VASP (PBEsol, Makov-Payne) run on threefold O beside Sn and La in polar HfO2 at Δμ(O) = −2 eV (remark: Fermi level 2 eV below the conduction edge) finished: formation energy of the defect = 0.966 eV